Relaxed structures from a DFT study of a Si dangling bond (backed by three Si) near the interface of HfO2 on Si(001)

They can include metastable forms and reference structures, such as a clean host or a free molecule. Learned potentials proposed many of the starting structures, and made any amorphous part.

A reaction's end (H6Hf39NO90Si104, net moment 1 μB), relaxed in r2SCAN:
240
Lattice="10.8885 0 0 0 10.8885 0 -0.3885 -0.5417 31.6355" pbc="T T T"
O 1.306 9.317 0.159
O 1.183 4.124 0.272
Si 7.625 8.36 0.377
Si 0.151 10.461 0.403
Si 5.346 10.69 0.423
Si 2.402 3.054 0.533
Si 7.431 3.157 0.728
Si 5.816 4.954 0.719
Si 10.865 5.169 0.654
Si 2.377 8.193 0.683
Si 1.231 1.292 1.671
Si 9.312 9.454 1.687
Si 6.523 1.313 1.835
Si 9.293 4.001 1.914
Si 3.964 4.084 1.925
Si 6.684 6.773 1.891
Si 3.914 9.476 1.871
Si 1.132 6.722 1.973
Si 7.998 -0.046 3.104
Si 10.714 2.576 3.135
Si 2.538 -0.01 3.169
Si 5.266 8.099 3.221
Si 10.611 8.127 3.196
Si 5.204 2.632 3.277
Si 2.575 5.415 3.274
Si 8.038 5.444 3.286
Si 9.342 1.276 4.532
Si 1.175 3.985 4.525
Si 1.141 9.497 4.512
Si 6.649 9.489 4.521
Si 3.86 1.288 4.622
Si 6.615 4.037 4.566
Si 3.899 6.78 4.621
Si 9.366 6.775 4.648
Si 5.273 -0.072 5.914
Si 10.683 -0.066 5.917
Si 2.507 2.663 5.948
Si 7.99 2.659 5.897
Si 5.255 5.386 5.947
Si 10.74 5.367 5.92
Si 2.5 8.142 5.914
Si 7.966 8.138 5.938
Si 1.144 1.299 7.287
Si 6.624 1.301 7.278
Si 3.884 4.024 7.305
Si 9.35 4.019 7.262
Si 1.183 6.742 7.295
Si 6.612 6.768 7.288
Si 3.888 9.474 7.27
Si 9.334 9.472 7.306
Si 2.529 -0.054 8.621
Si 5.258 2.655 8.648
Si 10.689 2.666 8.644
Si 7.996 5.399 8.605
Si 5.223 8.103 8.641
Si 7.969 -0.059 8.661
Si 2.534 5.387 8.674
Si 10.691 8.093 8.651
Si 3.869 1.294 10.005
Si 9.341 1.307 10.008
Si 1.16 4.013 10.024
Si 6.638 4.053 9.963
Si 3.897 6.744 10.038
Si 9.335 6.724 10.018
Si 1.191 9.458 9.982
Si 6.577 9.461 10.004
Si 10.732 -0.063 11.331
Si 7.994 2.715 11.327
Si 7.915 8.059 11.342
Si 5.207 -0.071 11.372
Si 2.523 2.653 11.388
Si 5.277 5.364 11.362
Si 10.703 5.375 11.398
Si 2.521 8.111 11.383
Si 6.553 1.406 12.614
Si 9.314 9.448 12.592
Si 3.91 4.018 12.725
Si 1.176 1.274 12.763
Si 9.345 4.02 12.771
Si 1.196 6.727 12.758
Si 6.589 6.705 12.78
Si 3.865 9.445 12.784
Si 7.97 0.035 13.794
Si 10.613 8.084 13.99
Si -0.142 2.666 14.131
Si 5.235 2.66 14.125
Si 7.941 5.321 14.148
Si 2.643 5.403 14.122
Si 5.196 8.047 14.146
Si 2.521 -0.07 14.173
Si 6.654 9.588 15.12
Si 9.238 1.285 15.299
Si 1.089 9.373 15.387
Si 1.342 3.972 15.464
Si 3.952 1.251 15.561
Si 6.574 3.986 15.576
Si 9.324 6.568 15.579
Si 3.915 6.722 15.698
Si 8.079 8.365 16.412
Si 0.383 5.704 16.645
Si 1.859 7.55 16.636
Si 10.329 10.567 16.557
Si 5.553 -0.035 16.746
Si 7.678 2.276 16.765
Si 2.942 2.922 16.888
H 8.726 5.877 16.855
Si 5.162 5.183 17.102
O 9.151 9.484 17.195
O 6.634 1.093 17.318
O 6.912 7.721 17.303
O 4.048 3.992 17.573
O 10.62 0.383 18.024
H 8.37 2.834 17.954
O 5.004 9.902 17.983
O 0.08 5.34 18.202
N 1.387 8 18.208
O 2.364 2.318 18.293
O 5.768 5.741 18.525
H 1.413 8.935 18.59
H 1.116 7.31 18.89
Hf 5.982 8.006 19.039
Hf 9.232 10.237 19.318
O 7.729 8.982 19.415
Hf 1.003 1.419 19.468
O 3.944 7.91 19.593
O 1.709 10.346 19.59
Hf 3.721 10.023 19.743
O 10.569 2.84 19.783
O 8.615 6.169 19.84
O 8.096 0.911 19.889
Hf 10.134 4.865 19.945
O 4.344 1.086 19.953
O 5.988 3.027 20.046
Hf 3.949 3.195 20.203
O 10.126 8.771 20.34
Hf 6.85 4.971 20.442
O 2.494 4.587 20.485
O 5.519 9.756 20.65
O 8.521 3.794 20.655
O 6.54 7.124 20.745
O 10.499 0.394 20.796
Hf 6.264 0.94 20.787
O 2.093 2.001 21.073
O 4.831 5.08 21.052
Hf 3.366 6.644 21.148
Hf 8.389 7.866 21.182
Hf 9.229 2.029 21.39
O 0.351 5.301 21.53
Hf 0.871 9.615 21.523
O 1.537 7.673 21.578
O 2.975 10.091 21.671
O 7.659 9.914 21.898
O 7.333 1.969 22.198
O 4.055 2.91 22.241
Hf 1.677 3.84 22.286
O 4.451 7.692 22.34
O 9.155 6.38 22.429
O 6.919 4.961 22.499
O -0.21 2.854 22.565
O 5.265 0.508 22.662
Hf 3.218 0.902 22.761
Hf 5.721 9.148 22.775
O 3.05 5.463 22.937
O 10.224 8.768 22.891
Hf 0.179 6.787 23.003
Hf 5.033 4.554 23.225
O 1.095 -0.204 23.282
O 7.431 7.985 23.255
O 9.243 0.796 23.416
O 2.055 2.296 23.69
Hf 8.645 9.782 23.731
Hf 7.854 6.029 24.026
Hf 0.225 1.518 24.105
Hf 6.807 1.513 24.111
O 0.879 5.069 24.062
O 1.661 7.761 24.349
O 5.989 3.265 24.407
O 6.698 10.379 24.438
O 3.319 -0.209 24.514
O 5.747 6.016 24.519
O 9.955 6.68 24.848
O 4.982 8.622 24.765
Hf 2.636 6.022 24.958
O 3.682 4.271 25.098
O 8.564 4.441 25.227
Hf 1.673 9.605 25.282
O 5.163 1.358 25.621
O 0.276 2.894 25.557
O 8.876 9.64 25.723
O 0.739 0.43 25.808
O 8.016 1.537 25.782
Hf 10.537 4.834 25.78
O 7.672 7.067 25.848
Hf 4.795 10.3 25.916
Hf 5.695 7.281 26.102
Hf 4.404 3.023 26.412
O 3.683 6.86 26.494
O 1.432 5.694 26.557
Hf 9.428 7.795 26.581
O 0.365 8.737 26.737
O 3.065 9.514 26.799
Hf 7.824 3.306 26.867
O 5.965 4.205 26.906
O 6.244 9.216 27.063
Hf 8.029 -0.119 27.331
Hf 0.5 1.849 27.375
O 2.532 2.714 27.351
O 9.799 3.407 27.372
O 9.913 6.017 27.522
O 9.837 0.521 27.88
O 4.513 0.335 27.958
O 7.117 1.715 28.04
Hf 2.371 6.699 28.134
O 6.138 6.746 28.112
O 8.918 8.919 28.227
O 1.451 0.243 28.565
O 3.704 5.304 28.675
Hf -0.053 9.742 28.701
O 4.755 2.965 28.773
O 7.848 4.341 28.757
Hf 3.136 9.954 28.83
Hf 5.882 4.906 28.891
Hf 10.122 4.651 29.031
O 1.651 8.486 29.013
O 0.558 3 29.103
O 6.945 -0.436 29.208
Hf 2.535 3.639 29.163
O 1.231 5.393 29.192
O 4.369 8.427 29.226
Hf 6.357 8.488 29.185
Hf 5.655 1.181 29.294
O 7.475 7.34 30.484
O 10.212 10.248 30.524
O 4.417 -0.05 30.642
O 2.79 2.429 30.741
O 5.353 4.859 30.802
H 7.25 2.278 30.881
O 9.781 5.127 30.923
H 2.64 6.973 31.164
O 6.074 8.999 31.57

A reaction's end (H6Hf39NO90Si104, net moment 1 μB), relaxed in r2SCAN:
240
Lattice="10.8885 0 0 0 10.8885 0 -0.3885 -0.5417 31.6355" pbc="T T T"
O 1.316 9.33 0.155
O 1.191 4.135 0.264
Si 7.629 8.365 0.376
Si 0.156 10.47 0.403
Si 5.347 10.693 0.424
Si 2.408 3.063 0.533
Si 7.435 3.166 0.726
Si 5.82 4.962 0.718
Si 10.872 5.177 0.652
Si 2.382 8.204 0.684
Si 1.236 1.302 1.671
Si 9.317 9.463 1.686
Si 6.527 1.321 1.832
Si 9.299 4.01 1.913
Si 3.969 4.093 1.926
Si 6.689 6.78 1.891
Si 3.919 9.484 1.876
Si 1.137 6.731 1.973
Si 8.004 -0.036 3.104
Si 10.721 2.586 3.136
Si 2.545 0.001 3.172
Si 5.275 8.108 3.224
Si 10.619 8.137 3.197
Si 5.211 2.641 3.277
Si 2.582 5.426 3.275
Si 8.045 5.453 3.287
Si 9.349 1.287 4.534
Si 1.183 3.996 4.527
Si 1.149 9.508 4.515
Si 6.658 9.499 4.524
Si 3.868 1.299 4.625
Si 6.622 4.046 4.568
Si 3.907 6.789 4.624
Si 9.374 6.786 4.65
Si 5.283 -0.06 5.916
Si 10.691 -0.054 5.92
Si 7.999 2.671 5.9
Si 10.747 5.378 5.922
Si 7.978 8.15 5.941
Si 2.511 8.155 5.916
Si 2.516 2.676 5.951
Si 5.264 5.398 5.951
Si 1.154 1.311 7.29
Si 6.634 1.312 7.281
Si 3.893 4.037 7.309
Si 9.359 4.031 7.267
Si 1.193 6.754 7.294
Si 6.627 6.778 7.291
Si 3.903 9.484 7.274
Si 9.344 9.485 7.311
Si 2.541 -0.043 8.62
Si 5.268 2.667 8.649
Si 10.701 2.682 8.647
Si 8.006 5.409 8.614
Si 5.246 8.117 8.643
Si 10.702 8.103 8.65
Si 7.98 -0.044 8.665
Si 2.545 5.406 8.673
Si 3.878 1.308 10.003
Si 9.347 1.329 10.009
Si 1.169 4.038 10.024
Si 6.645 4.063 9.971
Si 9.348 6.738 10.022
Si 3.917 6.758 10.032
Si 1.203 9.467 9.977
Si 6.595 9.476 10.015
Si 10.739 -0.052 11.309
Si 8.003 2.73 11.332
Si 7.937 8.073 11.347
Si 5.221 -0.049 11.369
Si 2.535 2.675 11.372
Si 5.278 5.375 11.361
Si 10.716 5.394 11.402
Si 2.551 8.127 11.364
Si 6.57 1.413 12.62
Si 9.342 9.47 12.59
Si 1.187 1.289 12.723
Si 3.926 4.013 12.731
Si 1.245 6.739 12.736
Si 9.353 4.038 12.779
Si 6.596 6.713 12.772
Si 3.877 9.468 12.773
Si 7.973 0.026 13.784
Si 10.688 8.122 13.937
Si 2.554 -0.005 14.124
Si -0.149 2.649 14.097
Si 5.262 2.675 14.117
Si 2.642 5.391 14.102
Si 5.218 8.07 14.117
Si 7.947 5.342 14.152
Si 6.663 9.594 15.136
Si 9.209 1.304 15.284
Si 9.373 6.772 15.343
Si 1.09 9.509 15.345
Si 1.322 3.945 15.44
Si 3.967 1.283 15.552
Si 6.579 4.005 15.592
Si 3.97 6.695 15.644
H 1.176 6.548 16.105
Si 8.09 8.357 16.418
Si 10.296 -0.282 16.541
Si 2.075 7.794 16.534
Si 0.009 5.489 16.551
Si 5.549 -0.025 16.735
Si 7.669 2.285 16.762
Si 2.928 2.928 16.879
Si 5.156 5.176 17.107
O 9.169 9.479 17.195
O 6.625 1.103 17.323
O 6.98 7.637 17.325
O 4.022 4.005 17.575
H 8.377 2.831 17.949
O 10.598 0.403 18.017
O 5 9.885 17.961
O -0.083 5.301 18.134
N 1.454 7.904 18.101
O 2.346 2.313 18.28
O 5.742 5.737 18.535
H 1.327 8.801 18.557
H 1.484 7.143 18.761
Hf 5.983 7.994 19.02
Hf 9.222 10.234 19.306
O 7.716 8.983 19.403
Hf 0.993 1.405 19.457
O 3.933 7.904 19.585
O 1.689 10.307 19.554
Hf 3.712 10.021 19.723
O 10.563 2.833 19.782
O 8.587 6.153 19.838
O 8.089 0.909 19.887
O 4.334 1.085 19.929
O 5.978 3.027 20.043
Hf 10.098 4.849 19.967
Hf 3.936 3.192 20.194
O 10.117 8.761 20.319
Hf 6.834 4.967 20.448
O 2.484 4.588 20.469
O 5.507 9.759 20.64
O 8.511 3.784 20.673
O 6.524 7.13 20.74
O 10.495 0.382 20.787
Hf 6.252 0.939 20.775
O 2.087 1.993 21.059
O 4.822 5.078 21.057
Hf 3.373 6.648 21.158
Hf 8.38 7.866 21.177
Hf 9.223 2.008 21.395
O 0.345 5.295 21.523
Hf 0.864 9.604 21.506
O 1.534 7.663 21.563
O 2.959 10.094 21.647
O 7.66 9.902 21.885
O 7.324 1.958 22.196
O 4.041 2.909 22.231
Hf 1.673 3.834 22.278
O 4.444 7.702 22.348
O 9.149 6.373 22.416
O 6.909 4.957 22.5
O -0.213 2.848 22.558
O 5.253 0.504 22.651
Hf 3.207 0.893 22.753
Hf 5.723 9.154 22.769
O 3.043 5.46 22.934
O 10.22 8.76 22.873
Hf 0.174 6.782 22.997
Hf 5.023 4.549 23.228
O 7.431 7.982 23.248
O 1.091 -0.209 23.271
O 9.245 0.79 23.4
O 2.05 2.292 23.683
Hf 8.645 9.777 23.725
Hf 7.851 6.027 24.023
Hf 0.224 1.513 24.101
Hf 6.801 1.509 24.111
O 0.873 5.065 24.056
O 1.655 7.757 24.339
O 5.971 3.257 24.406
O 6.702 10.376 24.417
O 3.316 -0.217 24.505
O 5.744 6.014 24.517
O 9.95 6.678 24.839
O 4.987 8.623 24.764
Hf 2.629 6.021 24.957
O 3.676 4.27 25.096
O 8.56 4.438 25.223
Hf 1.669 9.601 25.277
O 5.162 1.348 25.622
O 0.274 2.891 25.551
O 8.874 9.639 25.714
O 0.738 0.427 25.801
O 8.015 1.535 25.773
Hf 10.533 4.831 25.776
O 7.67 7.068 25.842
Hf 4.784 10.294 25.92
Hf 5.695 7.28 26.1
Hf 4.407 3.021 26.408
O 3.679 6.863 26.488
O 1.428 5.695 26.554
Hf 9.427 7.793 26.578
O 0.363 8.734 26.729
O 3.057 9.517 26.797
Hf 7.825 3.304 26.869
O 5.967 4.204 26.9
O 6.243 9.218 27.058
Hf 8.026 -0.122 27.328
O 2.534 2.712 27.346
Hf 0.501 1.848 27.372
O 9.801 3.407 27.367
O 9.91 6.015 27.516
O 9.836 0.521 27.873
O 4.51 0.331 27.961
O 7.115 1.71 28.033
Hf 2.375 6.701 28.134
O 6.14 6.746 28.109
O 8.917 8.92 28.221
O 1.449 0.244 28.56
O 3.706 5.302 28.668
Hf -0.056 9.743 28.701
O 4.758 2.963 28.767
O 7.848 4.337 28.753
Hf 3.133 9.955 28.838
Hf 5.882 4.905 28.89
Hf 10.126 4.652 29.03
O 1.646 8.487 29.009
O 0.56 3 29.098
O 6.944 -0.438 29.205
Hf 2.537 3.638 29.16
O 1.233 5.393 29.186
O 4.36 8.418 29.213
Hf 6.351 8.487 29.189
Hf 5.655 1.179 29.296
O 7.477 7.345 30.481
O 10.215 10.253 30.522
O 4.413 -0.056 30.636
O 2.795 2.432 30.738
O 5.357 4.865 30.798
H 7.249 2.287 30.877
O 9.786 5.131 30.919
H 2.646 6.986 31.162
O 6.072 9 31.562

A reaction's end (H6Hf39NO90Si104, net moment 1 μB), relaxed in r2SCAN:
240
Lattice="10.8885 0 0 0 10.8885 0 -0.3885 -0.5417 31.6355" pbc="T T T"
O 1.333 9.338 0.167
O 1.192 4.134 0.281
Si 7.638 8.365 0.389
Si 0.157 10.461 0.407
Si 5.362 10.695 0.436
Si 2.401 3.054 0.548
Si 7.449 3.161 0.739
Si 5.829 4.953 0.729
Si 10.865 5.172 0.656
Si 2.394 8.204 0.69
Si 1.231 1.297 1.681
Si 9.325 9.458 1.699
Si 6.538 1.321 1.847
Si 9.304 4.009 1.931
Si 3.974 4.087 1.93
Si 6.695 6.777 1.899
Si 3.929 9.485 1.882
Si 1.14 6.731 1.968
Si 8.016 -0.035 3.113
Si 10.727 2.587 3.149
Si 2.551 0.002 3.175
Si 5.284 8.109 3.23
Si 10.629 8.136 3.203
Si 5.22 2.643 3.285
Si 2.587 5.428 3.271
Si 8.052 5.457 3.297
Si 9.355 1.288 4.543
Si 1.192 4.002 4.531
Si 1.156 9.511 4.517
Si 6.667 9.502 4.529
Si 3.875 1.301 4.627
Si 6.629 4.05 4.573
Si 3.912 6.791 4.622
Si 9.384 6.79 4.656
Si 5.293 -0.054 5.919
Si 10.701 -0.051 5.923
Si 8.006 2.676 5.905
Si 10.76 5.386 5.929
Si 2.518 8.16 5.914
Si 7.99 8.156 5.946
Si 2.528 2.683 5.953
Si 5.271 5.403 5.95
Si 1.164 1.318 7.286
Si 6.642 1.321 7.286
Si 3.904 4.044 7.311
Si 9.369 4.038 7.266
Si 1.204 6.769 7.301
Si 6.636 6.782 7.288
Si 3.91 9.488 7.269
Si 9.353 9.494 7.315
Si 2.554 -0.033 8.615
Si 10.713 2.688 8.643
Si 8.016 5.415 8.613
Si 5.254 8.122 8.637
Si 7.991 -0.033 8.673
Si 5.28 2.679 8.657
Si 2.562 5.42 8.675
Si 10.712 8.121 8.661
Si 3.888 1.315 10.001
Si 9.363 1.343 10.015
Si 1.18 4.048 10.012
Si 6.662 4.074 9.98
Si 9.352 6.748 10.021
Si 3.941 6.766 10.039
Si 1.216 9.494 9.984
Si 6.594 9.484 10.008
Si -0.124 -0.013 11.337
Si 7.933 8.083 11.348
Si 5.227 -0.043 11.373
Si 2.55 2.694 11.366
Si 8.02 2.742 11.351
Si 5.31 5.389 11.387
Si 10.725 5.399 11.395
Si 2.566 8.143 11.361
Si 6.586 1.409 12.626
Si 9.353 9.479 12.568
Si 3.944 4.015 12.729
Si 1.264 6.741 12.713
Si 1.196 1.36 12.76
Si 9.369 4.06 12.794
Si 6.623 6.729 12.815
Si 3.881 9.482 12.782
Si 7.999 0.03 13.808
Si 10.68 8.092 13.918
Si 2.557 0.021 14.142
Si 5.278 2.673 14.142
Si 2.656 5.392 14.103
Si -0.118 2.736 14.174
Si 8.007 5.371 14.213
Si 5.217 8.093 14.152
Si 0.972 9.579 15.217
Si 6.689 9.592 15.158
Si 9.22 1.348 15.294
Si 9.476 6.775 15.427
Si 1.316 4.098 15.539
Si 3.965 1.288 15.588
Si 6.617 4.003 15.602
Si 3.987 6.654 15.63
Si 8.108 8.34 16.445
Si 10.278 -0.253 16.55
Si 5.581 -0.028 16.773
Si 7.69 2.299 16.797
Si 0.306 5.859 16.762
Si 2.908 2.947 16.912
H 2.631 9.466 16.951
Si 5.187 5.155 17.112
Si 2.272 7.183 17.146
O 9.167 9.495 17.201
O 6.645 1.117 17.329
O 6.988 7.632 17.341
O 4.055 3.982 17.565
N 2.385 8.868 17.737
O 10.616 0.395 18.023
H 8.4 2.836 17.983
O 5.089 9.873 17.995
H 1.494 9.218 18.082
O -0.148 5.317 18.213
O 2.331 2.316 18.307
H 2.601 6.33 18.328
O 5.757 5.72 18.542
Hf 6 7.982 19.071
Hf 9.225 10.225 19.329
O 7.739 8.95 19.429
Hf 0.97 1.411 19.506
O 3.968 7.826 19.661
Hf 3.625 9.903 19.661
O 1.606 10.347 19.68
O 10.527 2.819 19.824
O 8.048 0.871 19.886
O 4.285 1.004 19.932
O 8.546 6.135 19.865
O 5.948 2.978 20.03
Hf 10.065 4.834 20.008
Hf 3.927 3.117 20.231
O 10.127 8.724 20.302
O 2.467 4.51 20.513
Hf 6.8 4.934 20.461
O 5.467 9.687 20.606
O 8.463 3.753 20.685
O 10.43 0.368 20.814
Hf 6.203 0.841 20.77
O 6.516 7.118 20.797
O 2.067 1.951 21.103
O 4.798 5.022 21.073
Hf 3.318 6.565 21.162
Hf 8.392 7.835 21.201
Hf 9.165 1.978 21.413
Hf 0.842 9.556 21.516
O 0.339 5.255 21.559
O 1.503 7.617 21.595
O 2.953 10.008 21.647
O 7.605 9.86 21.895
O 7.262 1.901 22.189
O 4.061 2.823 22.261
Hf 1.638 3.778 22.308
O 9.125 6.307 22.429
O 4.399 7.603 22.376
O 6.88 4.914 22.515
O -0.256 2.803 22.584
O 5.224 0.408 22.653
Hf 3.187 0.815 22.748
Hf 5.675 9.058 22.744
O 10.142 8.699 22.853
O 3.02 5.383 22.957
Hf 0.145 6.737 23.018
Hf 5.006 4.488 23.246
O 1.049 -0.28 23.29
O 7.407 7.937 23.275
O 9.19 0.751 23.417
O 2.023 2.218 23.692
Hf 8.591 9.733 23.738
Hf 7.819 5.983 24.032
Hf 0.191 1.456 24.108
Hf 6.763 1.458 24.104
O 0.848 5.016 24.079
O 5.996 3.228 24.436
O 1.621 7.704 24.362
O 3.283 -0.286 24.508
O 5.711 5.962 24.535
O 6.659 10.327 24.452
O 4.957 8.562 24.766
O 9.921 6.634 24.856
Hf 2.608 5.965 24.966
O 3.652 4.207 25.115
O 8.537 4.396 25.224
Hf 1.644 9.551 25.288
O 5.104 1.311 25.589
O 0.242 2.837 25.559
O 8.858 9.592 25.723
O 0.71 0.374 25.816
O 7.98 1.487 25.777
Hf 10.503 4.78 25.784
O 7.638 7.013 25.864
Hf 4.777 10.247 25.899
Hf 5.661 7.23 26.111
Hf 4.368 2.961 26.431
O 3.647 6.807 26.507
O 1.4 5.632 26.561
Hf 9.394 7.746 26.588
Hf 7.78 3.266 26.849
O 0.34 8.678 26.755
O 3.048 9.459 26.802
O 5.921 4.166 26.913
O 6.223 9.179 27.064
Hf 7.998 -0.153 27.322
Hf 0.466 1.803 27.379
O 2.493 2.671 27.363
O 9.757 3.354 27.37
O 9.882 5.967 27.525
O 4.483 0.31 27.947
O 9.808 0.471 27.883
O 7.081 1.683 28.026
Hf 2.314 6.644 28.133
O 6.104 6.714 28.129
O 8.884 8.873 28.234
O 1.424 0.197 28.567
O 3.659 5.272 28.702
Hf -0.08 9.697 28.704
O 4.719 2.933 28.783
O 7.814 4.305 28.752
Hf 3.117 9.908 28.817
Hf 5.845 4.87 28.892
Hf 10.068 4.6 29.033
O 1.637 8.441 29.019
O 0.514 2.953 29.11
O 6.93 -0.458 29.203
Hf 2.49 3.602 29.172
O 1.182 5.346 29.197
Hf 6.366 8.463 29.188
Hf 5.623 1.147 29.288
O 4.386 8.439 29.271
O 7.49 7.339 30.501
O 10.198 10.22 30.53
O 4.426 -0.041 30.665
O 2.772 2.405 30.751
O 5.358 4.847 30.811
H 7.273 2.283 30.896
O 9.758 5.1 30.928
H 2.658 6.982 31.172
O 6.092 9.005 31.594

A reaction's end (H6Hf39NO90Si104, net moment 1 μB), relaxed in r2SCAN:
240
Lattice="10.8885 0 0 0 10.8885 0 -0.3885 -0.5417 31.6355" pbc="T T T"
O 1.294 9.319 0.156
O 1.175 4.125 0.263
Si 7.61 8.355 0.376
Si 0.14 10.464 0.407
Si 5.327 10.682 0.425
Si 2.394 3.056 0.534
Si 7.417 3.157 0.729
Si 5.803 4.955 0.721
Si 10.857 5.169 0.655
Si 2.362 8.195 0.688
Si 1.221 1.294 1.676
Si 9.297 9.455 1.685
Si 6.508 1.311 1.833
Si 9.282 4.001 1.914
Si 3.952 4.086 1.929
Si 6.671 6.771 1.895
Si 3.899 9.475 1.879
Si 1.12 6.722 1.978
Si 7.984 -0.047 3.106
Si 10.702 2.577 3.14
Si 2.525 -0.009 3.178
Si 5.255 8.098 3.229
Si 10.598 8.128 3.198
Si 5.191 2.631 3.28
Si 2.563 5.415 3.28
Si 8.027 5.443 3.291
Si 9.329 1.276 4.537
Si 1.164 3.987 4.532
Si 1.127 9.497 4.52
Si 6.638 9.489 4.528
Si 3.849 1.289 4.629
Si 6.603 4.035 4.572
Si 3.887 6.778 4.629
Si 9.355 6.777 4.653
Si 5.262 -0.071 5.921
Si 10.669 -0.066 5.925
Si 7.978 2.659 5.906
Si 10.728 5.369 5.927
Si 2.487 8.14 5.922
Si 7.958 8.139 5.946
Si 2.496 2.664 5.957
Si 5.244 5.385 5.956
Si 1.133 1.299 7.294
Si 6.613 1.3 7.29
Si 3.872 4.024 7.317
Si 9.339 4.021 7.27
Si 1.171 6.741 7.307
Si 6.606 6.766 7.295
Si 3.879 9.471 7.276
Si 9.322 9.473 7.318
Si 2.518 -0.057 8.624
Si 7.985 5.397 8.618
Si 5.22 8.103 8.645
Si 7.957 -0.058 8.675
Si 5.246 2.654 8.66
Si 10.68 2.671 8.65
Si 2.522 5.388 8.687
Si 10.679 8.093 8.664
Si 3.853 1.29 10.011
Si 9.328 1.319 10.015
Si 1.146 4.015 10.04
Si 6.627 4.052 9.977
Si 3.896 6.744 10.04
Si 9.321 6.724 10.033
Si 1.181 9.46 9.99
Si 6.563 9.461 10.02
Si 10.72 -0.051 11.324
Si 7.983 2.717 11.342
Si 5.194 -0.065 11.382
Si 2.508 2.641 11.391
Si 5.262 5.361 11.371
Si 10.694 5.38 11.412
Si 2.529 8.112 11.373
Si 7.899 8.057 11.354
Si 6.546 1.401 12.628
Si 9.304 9.467 12.574
Si 3.91 3.986 12.725
Si 1.221 6.728 12.743
Si 1.162 1.269 12.774
Si 9.332 4.023 12.791
Si 6.57 6.697 12.796
Si 3.853 9.45 12.791
Si 7.95 0.016 13.79
Si 10.636 8.113 13.913
Si -0.16 2.659 14.136
Si 5.24 2.656 14.125
Si 2.62 5.366 14.087
Si 5.182 8.05 14.147
Si 2.516 -0.06 14.179
Si 7.933 5.332 14.17
Si 6.652 9.572 15.145
Si 9.193 1.291 15.291
Si 9.396 6.734 15.349
Si 1.052 9.406 15.376
Si 1.297 3.991 15.476
Si 3.945 1.263 15.565
Si 6.557 3.993 15.598
Si 3.896 6.67 15.653
Si 1.82 7.471 16.42
Si 8.1 8.328 16.403
Si 10.291 10.585 16.53
Si 0.222 5.724 16.571
Si 5.546 -0.034 16.74
Si 7.653 2.275 16.765
Si 2.913 2.93 16.878
Si 5.133 5.172 17.107
O 9.165 9.459 17.201
O 6.616 1.091 17.344
O 6.993 7.619 17.331
O 4.022 3.986 17.602
H 8.364 2.829 17.948
O 10.598 0.386 18.011
O 5.006 9.872 17.977
O -0.02 5.467 18.176
N 1.65 7.795 18.246
O 2.343 2.308 18.284
O 5.719 5.747 18.538
H 1.329 8.737 18.499
H 0.99 7.112 18.634
H 2.574 7.693 18.731
Hf 5.988 7.994 19.001
Hf 9.211 10.241 19.295
Hf 0.991 1.395 19.443
O 7.707 8.989 19.403
O 1.707 10.277 19.521
O 3.908 7.912 19.579
Hf 3.741 10.084 19.738
O 10.578 2.843 19.757
O 8.593 6.162 19.847
O 8.092 0.923 19.887
O 4.347 1.116 19.921
Hf 10.119 4.861 19.934
O 5.981 3.04 20.057
Hf 3.933 3.216 20.179
O 10.129 8.757 20.284
Hf 6.843 4.978 20.45
O 2.484 4.601 20.475
O 8.52 3.79 20.65
O 6.522 7.139 20.733
O 5.508 9.776 20.657
O 10.501 0.382 20.778
Hf 6.266 0.973 20.781
O 2.085 1.994 21.05
O 4.825 5.089 21.064
Hf 3.381 6.645 21.201
Hf 8.383 7.869 21.171
Hf 9.232 2.026 21.38
O 0.338 5.296 21.518
Hf 0.866 9.607 21.499
O 1.539 7.667 21.561
O 2.953 10.122 21.645
O 7.673 9.911 21.882
O 7.341 1.976 22.198
O 4.029 2.923 22.226
Hf 1.67 3.833 22.274
O 9.147 6.38 22.422
O 4.451 7.725 22.352
O 6.913 4.96 22.5
O -0.208 2.848 22.551
O 5.26 0.529 22.652
Hf 3.211 0.911 22.76
O 10.218 8.76 22.846
Hf 5.738 9.176 22.774
O 3.044 5.466 22.944
Hf 0.172 6.781 22.994
Hf 5.029 4.546 23.235
O 7.434 7.99 23.245
O 1.081 -0.213 23.274
O 9.242 0.798 23.406
O 2.046 2.299 23.684
Hf 8.656 9.779 23.722
Hf 7.852 6.033 24.025
Hf 0.221 1.514 24.103
Hf 6.818 1.513 24.114
O 0.871 5.065 24.055
O 1.655 7.758 24.338
O 5.98 3.258 24.402
O 6.711 10.382 24.407
O 3.316 -0.206 24.505
O 5.743 6.02 24.515
O 9.951 6.683 24.84
O 4.991 8.636 24.766
Hf 2.626 6.021 24.968
O 3.681 4.272 25.102
O 8.558 4.443 25.228
Hf 1.667 9.604 25.277
O 5.171 1.353 25.63
O 0.269 2.894 25.551
O 8.874 9.643 25.712
O 0.739 0.432 25.802
O 8.02 1.538 25.782
Hf 10.532 4.835 25.779
O 7.67 7.076 25.841
Hf 4.777 10.302 25.927
Hf 5.695 7.288 26.099
Hf 4.406 3.02 26.419
O 3.678 6.872 26.488
O 1.428 5.697 26.561
Hf 9.428 7.799 26.58
O 0.362 8.74 26.725
O 3.052 9.526 26.798
Hf 7.825 3.306 26.878
O 5.967 4.204 26.904
O 6.239 9.223 27.061
Hf 8.025 -0.122 27.333
O 2.532 2.714 27.35
Hf 0.499 1.852 27.374
O 9.803 3.414 27.371
O 9.908 6.021 27.518
O 9.833 0.526 27.875
O 4.506 0.334 27.966
O 7.113 1.709 28.04
Hf 2.385 6.71 28.144
O 6.138 6.748 28.107
O 8.918 8.925 28.221
O 1.445 0.249 28.563
O 3.709 5.301 28.665
Hf -0.06 9.748 28.707
O 4.757 2.962 28.769
O 7.847 4.339 28.757
Hf 3.126 9.962 28.845
Hf 5.882 4.908 28.895
Hf 10.131 4.659 29.034
O 1.638 8.494 29.011
O 0.56 3.006 29.099
O 6.937 -0.442 29.21
Hf 2.537 3.641 29.165
O 1.237 5.4 29.192
O 4.337 8.401 29.196
Hf 6.331 8.485 29.193
Hf 5.655 1.179 29.304
O 7.456 7.337 30.479
O 10.207 10.256 30.524
O 4.397 -0.071 30.63
O 2.786 2.429 30.74
O 5.345 4.859 30.799
H 7.228 2.279 30.877
O 9.779 5.131 30.92
H 2.628 6.979 31.166
O 6.048 8.987 31.557
